Simulation summary

## hexagonal O$_2$ScSe$_2$V (No. 187)
LDA results
density of states within about 0.2 eV of the Fermi energy: 0.693 states/eV per atom
highest spin moment of any atom: 0.000 μ_B

## TiSi2-type Ge$_2$Ti
r²SCAN results
density of states within about 0.2 eV of the Fermi energy: 0.333 states/eV per atom

## WNbS4 (P-6m2), on the lattice of WReS4
r²SCAN results
density of states within about 0.2 eV of the Fermi energy: 0.386 states/eV per atom

## rhombohedral CHfN$_4$W$_4$ (No. 160), at the lattice parameters of Ti$_4$HfCN$_4$
PBEsol results
density of states within about 0.2 eV of the Fermi energy: 0.493 states/eV per atom

## tetragonal Al$_7$Cd (No. 123)
PBE results
density of states within about 0.2 eV of the Fermi energy: 0.421 states/eV per atom

## MoReS4 (Pm), +1% uniaxial strain along [100]
r2SCAN+D3(BJ) results
density of states within about 0.2 eV of the Fermi energy: 0.505 states/eV per atom
energy difference ΔE with respect to the unstrained lattice: 0.798 meV/atom
applied uniaxial stress (σ > 0 for tension): 1.392 GPa

## HfWTi2Si4 (Pm)
r²SCAN results
density of states within about 0.2 eV of the Fermi energy: 0.479 states/eV per atom

## trigonal CGe$_3$ (No. 156), +3% [1$\bar{1}$00]/[0001] shear strain
PBEsol results
density of states within about 0.2 eV of the Fermi energy: 0.194 states/eV per atom
energy difference ΔE with respect to the unstrained lattice: 2.446 meV/atom
τ$_{shear}$: 1.528 GPa

## La2NiZnAs4 (P-4m2), at 4 GPa
PBEsol results
density of states within about 0.2 eV of the Fermi energy: 0.280 states/eV per atom

## Sn2SbBr (P-6m2), on the lattice of Sn2SbCl
r²SCAN results
density of states within about 0.2 eV of the Fermi energy: 0.091 states/eV per atom
polycrystalline Poisson's ratio ν (Hill average): 0.353
polycrystalline longitudinal sound velocity: 3.316 km/s
transverse sound velocity v$_t$ of the polycrystalline aggregate: 1.579 km/s
θ$_D$^el: 169.0 K

## HfTiGe2 (Pmn21)
PBE results
remark: doubtful
density of states within about 0.2 eV of the Fermi energy: 0.271 states/eV per atom

## tetragonal HfSi$_2$Ta (No. 123)
r²SCAN results
density of states within about 0.2 eV of the Fermi energy: 0.476 states/eV per atom
mean Fermi speed: 5.408 10⁵ m/s
polycrystalline shear modulus in the Voigt-Reuss-Hill approximation: 66.45 GPa
Hill-averaged Young's modulus: 173.0 GPa
elastic stiffness constant C$_{11}$: 228.4 GPa
elastic stiffness constant C$_{12}$: 157.5 GPa

## hcp Lu
PBEsol results
density of states within about 0.2 eV of the Fermi energy: 1.633 states/eV per atom
mean Fermi speed: 3.161 10⁵ m/s
orientationally averaged unscreened plasma frequency: 4.408 eV
free-carrier plasma energy in the ab plane: 3.734 eV
ħω_p,c: 5.515 eV
orientation-averaged ρλ product: 9.336 10⁻¹⁶ Ω m²

## trigonal CNNb$_4$S$_2$ (No. 164)
r²SCAN results
density of states within about 0.2 eV of the Fermi energy: 0.516 states/eV per atom

## tetragonal B$_4$C$_4$LaY (No. 83)
PBEsol results
density of states within about 0.2 eV of the Fermi energy: 0.191 states/eV per atom

## cubic MoPdSi (No. 216)
PBE results
density of states within about 0.2 eV of the Fermi energy: 0.748 states/eV per atom
mean Fermi speed: 1.934 10⁵ m/s
spin polarisation near the Fermi level: 52.20 %
elastic stiffness constant C$_{11}$: 148.1 GPa
elastic stiffness constant C$_{12}$: 159.9 GPa
elastic stiffness constant C$_{44}$: 16.05 GPa

## trigonal CuPtSn$_2$ (No. 164), (0001) biaxial strain, ε = +1%
LDA results
density of states within about 0.2 eV of the Fermi energy: 0.359 states/eV per atom
mean Fermi speed: 9.422 10⁵ m/s
energy difference ΔE with respect to the unstrained lattice: 2.057 meV/atom
average in-plane normal stress (+ tensile, − compressive): 1.800 GPa

## tetragonal CrHfN$_2$ (No. 123), at the lattice parameters of TiCrN$_2$
PBEsol results
density of states within about 0.2 eV of the Fermi energy: 0.316 states/eV per atom
mean Fermi speed: 6.079 10⁵ m/s
spin polarisation near the Fermi level: -3.55 %
highest spin moment of any atom: 2.237 μ_B

## trigonal HfN$_3$TiZr (No. 156), (0001) biaxial strain, ε = -2.4%
r²SCAN results
density of states within about 0.2 eV of the Fermi energy: 0.331 states/eV per atom
energy difference ΔE with respect to the unstrained lattice: 19.62 meV/atom
average in-plane normal stress (+ tensile, − compressive): -12.20 GPa

## layered LiO$_2$Ti
RPBE+SOC results
density of states within about 0.2 eV of the Fermi energy: 0.402 states/eV per atom
mean Fermi speed: 3.798 10⁵ m/s

## tetragonal Ge$_2$Si (No. 139)
PBE results
density of states within about 0.2 eV of the Fermi energy: 0.437 states/eV per atom
mean Fermi speed: 11.18 10⁵ m/s
energy relative to the P3m1 phase: 372.4 meV/atom

## monoclinic PdPt$_3$Si$_4$ (No. 6), at the lattice parameters of PdNi$_3$Si$_4$
revPBE results
density of states within about 0.2 eV of the Fermi energy: 0.222 states/eV per atom

## rhombohedral C$_5$Nb$_2$V$_2$W (No. 166), (0001) biaxial strain, ε = +2%
PBE results
density of states within about 0.2 eV of the Fermi energy: 0.515 states/eV per atom

## monoclinic Ni$_3$PtSi$_4$ (No. 6), +4.5% [100]/[010] shear strain
LDA results
density of states within about 0.2 eV of the Fermi energy: 0.307 states/eV per atom

## rock-salt AlP (Fm-3m)
PBEsol results
density of states within about 0.2 eV of the Fermi energy: 0.331 states/eV per atom
mean Fermi speed: 6.571 10⁵ m/s
relative energy vs. the wurtzite polymorph: 205.2 meV/atom

## rhombohedral AuCl$_6$LiTa (No. 146)
LDA results
density of states within about 0.2 eV of the Fermi energy: 0.609 states/eV per atom

## Sr2RuSnO6 (I4/m), -0.8% uniaxial strain along [001]
PBEsol results
density of states within about 0.2 eV of the Fermi energy: 0.483 states/eV per atom
spin polarisation near the Fermi level: -99.53 %
highest spin moment of any atom: 1.376 μ_B
energy difference ΔE with respect to the unstrained lattice: 0.626 meV/atom
applied uniaxial stress (σ > 0 for tension): -2.011 GPa

## TiWO5 (Amm2), +2.4% biaxial strain in the (010) plane
vdW-DF results
remark: doubtful
density of states within about 0.2 eV of the Fermi energy: 0.091 states/eV per atom

## tetragonal AgAuCu$_2$ (No. 123)
PBEsol results
density of states within about 0.2 eV of the Fermi energy: 0.263 states/eV per atom

## MoFeGa (I4mm), +2.4% uniaxial strain along [001]
PBEsol results
remark: doubtful
density of states within about 0.2 eV of the Fermi energy: 0.737 states/eV per atom
mean Fermi speed: 2.986 10⁵ m/s
energy difference ΔE with respect to the unstrained lattice: 2.343 meV/atom
applied uniaxial stress (σ > 0 for tension): 2.616 GPa

## hexagonal C$_2$MoW (No. 194), +1.5% biaxial (0001) strain at constant perpendicular cell length
LDA results
density of states within about 0.2 eV of the Fermi energy: 0.313 states/eV per atom

## orthorhombic Si$_6$Ta$_2$V (No. 21), (001) biaxial strain, ε = +1.5%
LDA results
density of states within about 0.2 eV of the Fermi energy: 0.396 states/eV per atom